Calculated properties

clean Co(0001), ordered monolayer of the thiol C11H25NS (R-SH → RS* + ½ H2, R = 11-aminoundecyl), 4.76 molecules per nm², 1 per cell by BEEF-vdW on rev-vdW-DF2 geometries (remark: not checked against measurements; uncertain by about 0.2 μB) → adsorbate-induced shift in the spin moment of the FM slab -0.5 μB per molecule
clean Ni(111), ordered monolayer of the phosphonic acid C6H7O3P (R-PO(OH)2 → RPO3* + H2, R = phenyl), 3.21 molecules per nm², 1 per cell by rev-vdW-DF2 (remark: not checked against measurements; uncertain by about 0.2 μB) → adsorbate-induced shift in the spin moment of the FM slab 0.5 μB per molecule